Sr2CaMg3 (space group P4/mmm); SevenNet-0 (machine-learned potential); elastic constant C44 13.61 GPa; Poisson's ratio (Hill average) 0.306; longitudinal speed of sound in a polycrystal 3.759 km/s; transverse speed of sound in a polycrystal 1.986 km/s; elastic Debye temperature 202.1 K
CaPd5Si (space group P4/mmm); SevenNet-l3i5 (machine-learned potential); elastic constant C44 38.25 GPa; Poisson's ratio (Hill average) 0.347; longitudinal speed of sound in a polycrystal 4.572 km/s; transverse speed of sound in a polycrystal 2.214 km/s; elastic Debye temperature 288.8 K
Cs₅CuSb₂ (space group #166); PET-OMat-S (machine-learned potential); elastic constant C44 1.46 GPa; Poisson's ratio (Hill average) 0.364; longitudinal speed of sound in a polycrystal 1.978 km/s; transverse speed of sound in a polycrystal 0.915 km/s; elastic Debye temperature 85.57 K
BaZn₂Sn₃ (space group #191); SevenNet-0 (machine-learned potential); elastic constant C44 5.26 GPa; Poisson's ratio (Hill average) 0.406; longitudinal speed of sound in a polycrystal 2.824 km/s; transverse speed of sound in a polycrystal 1.125 km/s; elastic Debye temperature 125.5 K
LuCoBN (space group #129); MACE-MPA-0 (machine-learned potential); elastic constant C44 111.4 GPa; Poisson's ratio (Hill average) 0.280; longitudinal speed of sound in a polycrystal 5.965 km/s; transverse speed of sound in a polycrystal 3.300 km/s; elastic Debye temperature 499.0 K
Nb3TiC2Ge2 (space group P3m1); PET-OMat-S (machine-learned potential); elastic constant C44 144.8 GPa; Poisson's ratio (Hill average) 0.258; longitudinal speed of sound in a polycrystal 6.728 km/s; transverse speed of sound in a polycrystal 3.841 km/s; elastic Debye temperature 524.0 K
RbSrBi (space group #129); PET-OMat-S (machine-learned potential); elastic constant C44 3.99 GPa; Poisson's ratio (Hill average) 0.298; longitudinal speed of sound in a polycrystal 2.249 km/s; transverse speed of sound in a polycrystal 1.207 km/s; elastic Debye temperature 109.5 K
Ta3Pd2 (space group I4/mmm); EAM (force field); elastic constant C44 82.58 GPa; Poisson's ratio (Hill average) 0.366